DFT results

At the Boltzmann equation in PET-MAD, on a structure that the potential relaxed and DFT didn't, with Be's mass set to 24.3 level, MgBeTe2 (Pna2_1) (temperature: 300, mass of: Be, mass: 24.3) shows an orientationally averaged κph at room temperature from the BTE with a machine-learned force field and an artificial mass for one element of 13.86 W/(m·K), a maximum directional κ_lat at room temperature from the phonon BTE with an ML potential and an artificial mass for one element of 14.83 W/(m·K), a lowest directional κL at room temperature from the phonon Boltzmann transport equation using a machine-learning interatomic potential, with one element's mass modified of 13.28 W/(m·K), a κL,max/κL,min at room temperature with the mass of one element altered (MLIP, BTE) of 1.12, a directionally averaged lattice thermal conductivity of the isotopically pure crystal at room temperature from the Boltzmann transport equation using a machine-learned interatomic potential, with a modified mass for one element of 15.54 W/(m·K) and a MLIP-BTE average phonon linewidth normalized by frequency at room temperature with mass substitution on one element of 0.52 %. At the Boltzmann equation in PET-MAD, on a structure that the potential relaxed and DFT didn't, with Sn's mass set to 72.6 level, CdSnAs2 (I-42d) (temperature: 300, grain: 50, mass of: Sn, mass: 72.6) shows an orientationally averaged κph at room temperature from the BTE with a machine-learned force field and an artificial mass for one element of 8.96 W/(m·K), a maximum directional κ_lat at room temperature from the phonon BTE with an ML potential and an artificial mass for one element of 9.07 W/(m·K), a lowest directional κL at room temperature from the phonon Boltzmann transport equation using a machine-learning interatomic potential, with one element's mass modified of 8.90 W/(m·K), a κL,max/κL,min at room temperature with the mass of one element altered (MLIP, BTE) of 1.02, a directionally averaged lattice thermal conductivity of the isotopically pure crystal at room temperature from the Boltzmann transport equation using a machine-learned interatomic potential, with a modified mass for one element of 9.03 W/(m·K) and a MLIP-BTE average phonon linewidth normalized by frequency at room temperature with mass substitution on one element of 1.46 %. At the Boltzmann equation in PET-MAD, on a structure that the potential relaxed and DFT didn't, with Al's mass set to 114.8 level, ZnAlBiTe (R3m) (temperature: 300, mass of: Al, mass: 114.8) shows an orientationally averaged κph at room temperature from the BTE with a machine-learned force field and an artificial mass for one element of 12.47 W/(m·K), a maximum directional κ_lat at room temperature from the phonon BTE with an ML potential and an artificial mass for one element of 13.17 W/(m·K), a lowest directional κL at room temperature from the phonon Boltzmann transport equation using a machine-learning interatomic potential, with one element's mass modified of 11.07 W/(m·K), a κL,max/κL,min at room temperature with the mass of one element altered (MLIP, BTE) of 1.19, a directionally averaged lattice thermal conductivity of the isotopically pure crystal at room temperature from the Boltzmann transport equation using a machine-learned interatomic potential, with a modified mass for one element of 12.59 W/(m·K) and a MLIP-BTE average phonon linewidth normalized by frequency at room temperature with mass substitution on one element of 0.87 %. At the Boltzmann equation in PET-MAD, on a structure that the potential relaxed and DFT didn't, with In's mass set to 70 level, In2TeO6 (P4_2/mnm) (temperature: 300, mass of: In, mass: 70.0) shows an orientationally averaged κph at room temperature from the BTE with a machine-learned force field and an artificial mass for one element of 18.51 W/(m·K), a maximum directional κ_lat at room temperature from the phonon BTE with an ML potential and an artificial mass for one element of 18.80 W/(m·K), a lowest directional κL at room temperature from the phonon Boltzmann transport equation using a machine-learning interatomic potential, with one element's mass modified of 17.93 W/(m·K), a κL,max/κL,min at room temperature with the mass of one element altered (MLIP, BTE) of 1.05, a directionally averaged lattice thermal conductivity of the isotopically pure crystal at room temperature from the Boltzmann transport equation using a machine-learned interatomic potential, with a modified mass for one element of 18.70 W/(m·K) and a MLIP-BTE average phonon linewidth normalized by frequency at room temperature with mass substitution on one element of 1.17 %. According to Boltzmann equation in PET-MAD, on a structure that the potential relaxed and DFT didn't, with S's mass set to 79, CuIn2PS2 (I-4m2) (temperature: 300, mass of: S, mass: 79.0) has an orientationally averaged κph at room temperature from the BTE with a machine-learned force field and an artificial mass for one element of 6.66 W/(m·K), a maximum directional κ_lat at room temperature from the phonon BTE with an ML potential and an artificial mass for one element of 7.20 W/(m·K), a lowest directional κL at room temperature from the phonon Boltzmann transport equation using a machine-learning interatomic potential, with one element's mass modified of 5.58 W/(m·K), a κL,max/κL,min at room temperature with the mass of one element altered (MLIP, BTE) of 1.29, a directionally averaged lattice thermal conductivity of the isotopically pure crystal at room temperature from the Boltzmann transport equation using a machine-learned interatomic potential, with a modified mass for one element of 6.68 W/(m·K) and a MLIP-BTE average phonon linewidth normalized by frequency at room temperature with mass substitution on one element of 3.15 %. According to Boltzmann equation in PET-MAD, on a structure that the potential relaxed and DFT didn't, with Ge's mass set to 178.5, Ba5Ge2W2O15 (P-3m1) (temperature: 300, mass of: Ge, mass: 178.5) has an orientationally averaged κph at room temperature from the BTE with a machine-learned force field and an artificial mass for one element of 2.12 W/(m·K), a maximum directional κ_lat at room temperature from the phonon BTE with an ML potential and an artificial mass for one element of 2.57 W/(m·K), a lowest directional κL at room temperature from the phonon Boltzmann transport equation using a machine-learning interatomic potential, with one element's mass modified of 1.20 W/(m·K), a κL,max/κL,min at room temperature with the mass of one element altered (MLIP, BTE) of 2.14, a directionally averaged lattice thermal conductivity of the isotopically pure crystal at room temperature from the Boltzmann transport equation using a machine-learned interatomic potential, with a modified mass for one element of 2.12 W/(m·K) and a MLIP-BTE average phonon linewidth normalized by frequency at room temperature with mass substitution on one element of 5.89 %. According to Boltzmann equation in PET-MAD, on a structure that the potential relaxed and DFT didn't, with Sn's mass set to 91.2, ZrSnO4 (Cmmm) (temperature: 300, mass of: Sn, mass: 91.2) has an orientationally averaged κph at room temperature from the BTE with a machine-learned force field and an artificial mass for one element of 29.68 W/(m·K), a maximum directional κ_lat at room temperature from the phonon BTE with an ML potential and an artificial mass for one element of 40.46 W/(m·K), a lowest directional κL at room temperature from the phonon Boltzmann transport equation using a machine-learning interatomic potential, with one element's mass modified of 22.56 W/(m·K), a κL,max/κL,min at room temperature with the mass of one element altered (MLIP, BTE) of 1.79, a directionally averaged lattice thermal conductivity of the isotopically pure crystal at room temperature from the Boltzmann transport equation using a machine-learned interatomic potential, with a modified mass for one element of 30.48 W/(m·K) and a MLIP-BTE average phonon linewidth normalized by frequency at room temperature with mass substitution on one element of 1.23 %. At the Boltzmann equation in PET-MAD, on a structure that the potential relaxed and DFT didn't, with Hg's mass set to 24 level, HgAs2O6 (P-31m) (temperature: 300, grain: 50, mass of: Hg, mass: 24.0) shows an orientationally averaged κph at room temperature from the BTE with a machine-learned force field and an artificial mass for one element of 13.71 W/(m·K), a maximum directional κ_lat at room temperature from the phonon BTE with an ML potential and an artificial mass for one element of 17.85 W/(m·K), a lowest directional κL at room temperature from the phonon Boltzmann transport equation using a machine-learning interatomic potential, with one element's mass modified of 5.44 W/(m·K), a κL,max/κL,min at room temperature with the mass of one element altered (MLIP, BTE) of 3.28, a directionally averaged lattice thermal conductivity of the isotopically pure crystal at room temperature from the Boltzmann transport equation using a machine-learned interatomic potential, with a modified mass for one element of 13.73 W/(m·K) and a MLIP-BTE average phonon linewidth normalized by frequency at room temperature with mass substitution on one element of 1.28 %. According to Boltzmann equation in PET-MAD, on a structure that the potential relaxed and DFT didn't, with Tl's mass set to 87.6, TlSr2LaHf4O12 (Pm) (temperature: 300, mass of: Tl, mass: 87.6) has an orientationally averaged κph at room temperature from the BTE with a machine-learned force field and an artificial mass for one element of 2.59 W/(m·K), a maximum directional κ_lat at room temperature from the phonon BTE with an ML potential and an artificial mass for one element of 2.79 W/(m·K), a lowest directional κL at room temperature from the phonon Boltzmann transport equation using a machine-learning interatomic potential, with one element's mass modified of 2.43 W/(m·K), a κL,max/κL,min at room temperature with the mass of one element altered (MLIP, BTE) of 1.15, a directionally averaged lattice thermal conductivity of the isotopically pure crystal at room temperature from the Boltzmann transport equation using a machine-learned interatomic potential, with a modified mass for one element of 2.59 W/(m·K) and a MLIP-BTE average phonon linewidth normalized by frequency at room temperature with mass substitution on one element of 3.30 %. At the Boltzmann equation in PET-MAD, on a structure that the potential relaxed and DFT didn't, with Te's mass set to 209 level, tetragonal PbTeO3 (temperature: 300, mass of: Te, mass: 209.0) shows an orientationally averaged κph at room temperature from the BTE with a machine-learned force field and an artificial mass for one element of 0.64 W/(m·K), a maximum directional κ_lat at room temperature from the phonon BTE with an ML potential and an artificial mass for one element of 0.65 W/(m·K), a lowest directional κL at room temperature from the phonon Boltzmann transport equation using a machine-learning interatomic potential, with one element's mass modified of 0.62 W/(m·K), a κL,max/κL,min at room temperature with the mass of one element altered (MLIP, BTE) of 1.05, a directionally averaged lattice thermal conductivity of the isotopically pure crystal at room temperature from the Boltzmann transport equation using a machine-learned interatomic potential, with a modified mass for one element of 0.64 W/(m·K) and a MLIP-BTE average phonon linewidth normalized by frequency at room temperature with mass substitution on one element of 7.75 %.